First-principles data

r2SCAN with HSE06 band edges gives vanadium incorporated on the W sublattice in WSrBa2O6 (R-3, No. 148) (in the growth that favours it most) an energy of defect formation with the Fermi level at the gap centre of 1.35 eV.

r2SCAN with HSE06 band edges predicts that the point defect Si_{Al} in AlLu3O6 (Cmc21, No. 36) (in the growth that favours it most) (remark: further charges may be stable) has an energy of defect formation with the Fermi level at the gap centre of -0.99 eV.

r2SCAN with HSE06 band edges predicts that the point defect Ti_{i} in Sn2TiO4 (P42/mbc, No. 135) (in the growth that favours it most) has an energy of defect formation with the Fermi level at the gap centre of 3.24 eV.

r2SCAN+rVV10 with HSE06 band edges gives Mn on Mg's site in MgZnSe2 (P3m1) (in the growth that favours it most) (remark: further charges may be stable) an energy of defect formation with the Fermi level at the gap centre of 0.04 eV.

r2SCAN+rVV10 with HSE06 band edges predicts that interstitial Hg in MgHg3S4 (P-43m) (in the growth that favours it most) (remark: further charges may be stable) has an energy of defect formation with the Fermi level at the gap centre of 0.34 eV.

r2SCAN with HSE06 band edges gives the point defect Ni_{Sb} in LaSb3O9 (Cmcm, No. 63) (site 8f at 0 0.38 0.59, in the growth that favours it most) (remark: further charges may be stable) an energy of defect formation with the Fermi level at the gap centre of 3.50 eV.

r2SCAN with HSE06 band edges predicts that the point defect Ca_{i} in CaTa2O21P6 (C2/m, No. 12) (in the growth that favours it most) (remark: further charges may be stable) has an energy of defect formation with the Fermi level at the gap centre of -0.13 eV.

r2SCAN with HSE06 band edges gives the point defect Nb_{Hf} in Hf2Al2Ca2O9 (Pbcn, No. 60) (in the growth that favours it most) an energy of defect formation with the Fermi level at the gap centre of -0.31 eV.

r2SCAN with HSE06 band edges predicts that the point defect Mn_{Cu} in chalcopyrite GaCuSe2 (in the growth that favours it most) (remark: further charges may be stable) has an energy of defect formation with the Fermi level at the gap centre of 0.36 eV.

r2SCAN with HSE06 band edges gives the point defect C_{N} in NbSr2N3 (C2/c, No. 15) (site 4e at 0 0.59 0.25, in the growth that favours it most) an energy of defect formation with the Fermi level at the gap centre of 1.14 eV.

r2SCAN with HSE06 band edges predicts that Ge on B's site in Tm3B5O12 (Pmna) (site 4h at 0 0.46 0.85, in the growth that favours it most) (remark: further charges may be stable) has an energy of defect formation with the Fermi level at the gap centre of 1.07 eV.

r2SCAN+rVV10 with HSE06 band edges predicts that the point defect Mn_{Mg} in Mg2SrSb2 (P-3m1, No. 164) (in the growth that favours it most) has an energy of defect formation with the Fermi level at the gap centre of 0.12 eV.

r2SCAN with HSE06 band edges gives Mo on V's site in Ba3V2O8 (R-3m) (in the growth that favours it most) an energy of defect formation with the Fermi level at the gap centre of -1.13 eV.

r2SCAN with HSE06 band edges gives the point defect Cl_{O} in TiO2-B (site 4i at 0.13 0 0.5, in the growth that favours it most) (remark: further charges may be stable) an energy of defect formation with the Fermi level at the gap centre of -0.62 eV.

r2SCAN with HSE06 band edges gives the point defect O_{i} in Rb2Bi2Se3O9F2 (Cm, No. 8) (in the growth that favours it most) (remark: further charges may be stable) an energy of defect formation with the Fermi level at the gap centre of 0.85 eV.

r2SCAN with HSE06 band edges predicts that K on Ba's site in Ba4B2ON4 (Cmce) (site 8f at 0 0.19 0.31, in the growth that favours it most) (remark: further charges may be stable) has an energy of defect formation with the Fermi level at the gap centre of 0.78 eV.